Simulation summary

| Compound | Symmetry | Case | Functional | Remark | Result |
|---|---|---|---|---|---|
| the reaction HCOOH* → COOH* + H* on Mo(321) precovered with 1.2 PhEt per nm² | - | 1.67 nm² cell, PhEt: ethylbenzene | optB88-vdW//rev-vdW-DF2 | the same calculation in rev-vdW-DF2 missed its lab check on clean surfaces' barriers; the clean surface's cell may differ in width | change in transition-state energy from the clean surface, with both energies relative to the gas -0.04 eV |
| gaseous Bi(OMe)3 | - | name: trimethoxobismuth | G0W0@ωB97X-D3(BJ)//ωB97X-D3(BJ) | not checked against measurements | negative of the energy of occupied level 2 relative to vacuum, counted from the highest, degenerate levels grouped 10.8 eV; negative of the energy of occupied level 3 relative to vacuum, counted from the highest, degenerate levels grouped 11.1 eV; negative of the energy of occupied level 4 relative to vacuum, counted from the highest, degenerate levels grouped 12.9 eV; negative of the energy of occupied level 5 relative to vacuum, counted from the highest, degenerate levels grouped 14.7 eV; negative of the energy of occupied level 6 relative to vacuum, counted from the highest, degenerate levels grouped 14.8 eV; negative of the energy of occupied level 7 relative to vacuum, counted from the highest, degenerate levels grouped 15.5 eV |
| a-In–Ga–Zn–O with cation ratio In:Ga:Zn = 5:1:6 | - | O atom (bonded to 3 In and 1 Zn at 2.00 to 2.23 Å), sample 7, generated by quenching, no defect introduced | LAK on r2SCAN geometries | such values missed their lab check; a learned potential made the glass | ¹⁷O C_Q 2.02 MHz |
| pristine monoclinic WO3(001) | - | ligand transfer O* + Hacac → O-H* + acac*, which hands acac to a top W atom (originally bonded to 5 O), 1.08 nm² supercell | rev-vdW-DF2//r2SCAN+rVV10 | not checked against measurements; its electronic state is in doubt; other bonds change too | energy of reaction, separated reactants to product 2.44 eV |
| amorphous InGaZnO4 surface with an OH density of 6.9 nm⁻² | - | reaction O-Hf(NMe2)3* + H2O → O-Hf(NMe2)2(OH)* + HNMe2 (co-reactant's ligand exchange; following O-H* + Hf(NMe2)4 → O-Hf(NMe2)3* + HNMe2; the grafted Hf is bonded to one O and one OH of the surface), 1.16 nm² supercell | rev-vdW-DF2//r2SCAN+rVV10 | r2SCAN+rVV10 missed its lab check on barriers; a barrierless path may exist; a higher saddle may lie on the way; one patch of a glass that a learned potential made; other bonds change too; the saddle covers only a later part of the step; the saddle covers only part of the step | reverse reaction barrier relative to the adsorbed product state 0.55 eV |
| single-layer MoS2 nanosheet | - | one impact of a neutral 25 eV N atom, normal incidence, aim line 1.44 Å off one topmost S and 1.89 Å off a second topmost S, 0 K | PBEsol molecular dynamics | not checked against measurements; one trajectory, not a mean | kinetic energy of the transmitted N 20.54 eV; share of its energy that the transmitted N keeps 82.2 % |
| α-cristobalite SiO2(101) with 4.9 single silanols per nm² | - | reaction O-La(iPrCp)2* + H2O + H2O → O-La(iPrCp)(OH)* + iPrCpH + H2O (co-reactant's ligand exchange; following O-H* + La(iPrCp)3 → O-La(iPrCp)2* + iPrCpH; the grafted La is bonded to two O and two OH of the surface), 1.63 nm² cell | r2SCAN+rVV10 | - | final-state La–O bond length (new bond) 2.24 angstrom |
| cubic Y2O3 | Ia-3 | Si on Y's site next to Zr on Y's site, charge +1, spin 1/2, on the Y site with 6 O at a mean 2.28 Å and the Y site with 6 O at a mean 2.28 Å, about C1 symmetry, nucleus: Y with 6 O at 2.21 to 2.66 Å, 3.98 Å from the atom with the most spin | DD-PBE0 on HSE06 geometries | this charge is never the stable one | Voronoi atomic spin population ρ 0.124 electrons |
| outward hopping of atomic Si at the Cu(100) facet | - | 1.7 Si·nm⁻², most stable 2.15–4.3 Å subsurface site → most stable surface site | RPBE on rescaled rev-vdW-DF2 geometries | not checked against measurements; metastable, as a structure with a displaced host atom lies over 1 eV lower; a whole plane shifted sideways, so it may depend on the slab's size; the saddle leads to a state with a displaced host atom; not the effective barrier, as the route passes a lower minimum that would trap the atom | saddle-point energy relative to the initial site, ZPE not included 0.06 eV |
| CO-precovered (3.0 nm⁻²), Si-terminated Mo3Si(110) with adsorbed SiHCl2 | - | supercell area of 1.35 nm² | rev-vdW-DF2 | this method missed its lab check on clean surfaces | ΔEf (vs. HCl(g), SiH4(g), H2(g)) -2.81 eV; ΔE_ads relative to the clean surface (positive = weaker adsorption) 0.04 eV |
| hydroxylated m-ZrO2(-111) at a bridging OH coverage of 4.5 nm⁻² | - | C atom (in C11H19O2; bonded to 4 C; one of 2 alike) of reacted 2,2,6,6-tetramethyl-3,5-heptanedione (enol) (split into C11H19O2 (on Zr) and H (on O)), adsorbed at an areal density of 0.56/nm² | PBEsol ΔSCF on r2SCAN+rVV10 geometries | not checked against measurements; other products may be lower | core-level C 1s binding-energy shift (relative to C bonded to 4 C in gaseous Hthd, a mean over 2 such atoms) -0.73 eV |
| GaSb:Te (F-43m, [Te] = 1.1×10²¹ cm⁻³, 6.25% of the Sb sublattice) | - | ordered neutral dopants, r2SCAN+rVV10 lattice parameters of the pristine host, spin-orbit coupling neglected | LAK on r2SCAN geometries | the same calculation in HSE06 missed its lab check | calculated bandgap shift upon doping, measured between the host-like band edges -0.037 eV |
| isolated Ag adatom on hydroxylated α-Al2O3(0001) with 15.3 bridging OH per nm² | - | - | transition-state theory on rev-vdW-DF2 with r2SCAN+rVV10's prefactor | the same calculation in r2SCAN+rVV10 missed its lab check on barriers | adatom hop rate per path along the second-easiest diffusion direction at 25 °C 2.9e+07 s⁻¹; adatom hop rate per path along the second-easiest diffusion direction at 100 °C 2.6e+08 s⁻¹; adatom hop rate per path along the second-easiest diffusion direction at 250 °C 3.1e+09 s⁻¹; adatom hop rate per path along the second-easiest diffusion direction at 400 °C 1.2e+10 s⁻¹ |
| beta-gallium(III) oxide | - | lithium–silicon complex (LiGa–SiGa), charge 0, spin 1/2, on the Ga site with 4 O at a mean 1.84 Å and the Ga site with 4 O at a mean 1.84 Å, about C1 symmetry, nucleus: O with 2 Ga at 1.89 to 2.01 Å and 1 Li at 1.99 Å, with the most spin | r2SCAN on HSE06 geometries | - | ¹⁷O quadrupole coupling constant -10.5 MHz; Voronoi atomic spin population ρ 0.743 electrons |
| reaction SiH4* + F* → SiH3* + HF* on Ru/Si-terminated CsCl-type RuSi(110) precovered with 12.3 F per nm² | - | supercell area of 0.97 nm² | harmonic transition-state theory on optB88-vdW//rev-vdW-DF2 | the same calculation in rev-vdW-DF2 missed its lab check on clean surfaces' barriers; the surface itself rearranges; the layer rearranges into a lower form than its reference; an adsorbed state may be short-lived; only a state on top of the layer, and a chemisorbed one may have been missed; it may split as it lands; the layer has a lower arrangement that the search missed; may include a further rebuilding of the surface | common logarithm of the rate constant of the forward reaction in s⁻¹ per site, at 200 °C and unit coverages -7.7; common logarithm of the rate constant of the forward reaction in s⁻¹ per site, at 300 °C and unit coverages -4.5; common logarithm of the rate constant of the forward reaction in s⁻¹ per site, at 400 °C and unit coverages -2.2 |
| Pd2Si | P-62m | Cl migration by the interstitial mechanism, on the way Cl takes a site of Pd and pushes that atom out, in the fastest direction, nearly isotropic, under 1 bar of Cl2, as if the solution stayed dilute and no compound formed | RPBE + harmonic transition-state theory on rescaled r2SCAN geometries and vibrations | not checked against measurements; the whole cell distorts at a saddle, so it may depend much on the cell's size; the small cell strains the saddle, raising its energy; the barrier within one plane is at rougher settings; one hop wasn't confirmed by a DFT saddle, so a barrier may be higher; a lower path may have been missed | log10 P (permeability in atoms/m/s, T = 100 °C) -40.7; log10 P (permeability in atoms/m/s, T = 400 °C) -14.7; log10 P (permeability in atoms/m/s, T = 800 °C) -2.3 |
| the transition state in the aqueous cleavage of the Ga-N bond of GaCl2(H2O)-NHGa(OH)2(H2O) (a cluster model of GaN) by water | - | 3 further explicit waters, in pure water, hydrolysis; at this point: Ga-N breaks | B3LYP-D4/C-PCM | - | length of the Ga–N bond to the leaving group 3.199 angstrom; imaginary frequency magnitude 65 cm-1 |
| one O atom on free-standing graphene with a six-atom hole (one ring) whose 6 rim atoms are replaced by O | - | saddle-point configuration for penetration | rev-vdW-DF2 on r2SCAN+rVV10 geometries | the top is that of leaving the landing site, not of the opening itself; changing places with one of the sheet's atoms may be far easier | net spin magnetic moment μs 1.98 μB |
| a-In–Ga–Zn–O with cation ratio In:Ga:Zn = 2:3:1 | - | Ga atom (bonded to 4 O; 3.96 Å from the defect) at interstitial H (charge -1; as a hydroxyl; nearest metals Ga at 2.5 Å, In at 2.7 Å, In at 2.8 Å, In at 3.0 Å and Ga at 3.0 Å) | DFT-r2SCAN | such values missed their lab check; a learned potential made the glass; it may ionize in a larger cell; metals trap two of the electrons, and in HSE06 such forms are almost never as stable as charge +1 | C_Q(⁷¹Ga) 17.5 MHz; electric field gradient asymmetry parameter 0.87 |
| CoSi2 | Fm-3m | randomly placed interstitial C atoms, 12.1 per 100 lattice sites, begun on the site that a DFT search chose, begun with parallel moments, atoms at rest, averaged over directions | LDA + Kubo-Greenwood on PBEsol geometries | not checked against measurements; the interstitials may not be on their most stable site; another site could change it twofold or more; many defects may have changed form on relaxing; some light atoms bonded to each other; not fully relaxed | spin-resolved residual resistivity for spin aligned with the starting magnetization 280 micro-ohm cm; spin-resolved residual resistivity for spin opposite to the starting magnetization 280 micro-ohm cm |
| amorphous Ga-Zn oxide (Ga:Zn = 1:5) | - | O atom (bonded to 4 Zn; 2.85 Å from the defect) at interstitial H (charge -1; as a hydroxyl; nearest metals Zn at 2.4 Å, Zn at 2.6 Å, Zn at 2.7 Å, Zn at 2.7 Å and Zn at 2.7 Å) | DFT-r2SCAN | such values missed their lab check; a learned potential made the glass; metals trap two of the electrons, and in HSE06 such forms are almost never as stable as charge +1; includes a lasting rearrangement of the glass | ¹⁷O C_Q -1.81 MHz; electric field gradient asymmetry parameter 0.52 |
| dititanium nitride (Ti2N) | No. 136 | palladium diffusing by the vacancy mechanism, on the Ti sublattice, in a pair with one Ti vacancy | DFT-r2SCAN | not checked against measurements; activation energies built on it missed their lab check | migration energy for three-dimensional diffusion 2.33 eV; maximum saddle-point energy of the dopant-moving jumps, with the lowest dopant–vacancy pair as zero 1.07 eV |
| chlorinated monoclinic HfO2(-111) with 2.3 terminal and 6.9 bridging Cl per nm² | - | recoil ejection of HfCl3 from the surface, outward-normal kick to the whole HfCl3 group incl. shared ligands, 4 Hf-O and 5 Cl-Hf bonds to the surface, Hf 2.16 Å below the highest atom, 1.31 nm² cell, 0 K, one trajectory, 17.21 eV recoil | r2SCAN molecular dynamics | may be off, as the trajectory didn't conserve energy well | net rise of the HfCl3 over the first 160.53 fs 3.53 angstrom; net rise of the HfCl3 over the first 199.53 fs 4.04 angstrom; net rise of the HfCl3 over the first 238.53 fs 4.51 angstrom; net rise of the HfCl3 over the first 280.53 fs 5.01 angstrom; net rise of the HfCl3 over the first 325.53 fs 5.50 angstrom; net rise of the HfCl3 over the first 370.52 fs 6.01 angstrom |
| bare Rh(111) surface | - | band of the skeletal bend at Mo bonded to five F and three Rh (mixed with the skeletal bend at Rh bonded to F and 9 Rh; skeletal bend at Rh bonded to F, Mo and 9 Rh; the lower in wavenumber of 2 such; one mode per cell) at the reacting site after the step MoF6 → MoF5* + F*, 1.0 nm² surface cell | DFT-PBEsol | not checked against measurements; the product may have lower forms | absolute IR intensity A per cell (E-field perpendicular to the surface) 0.0 km/mol |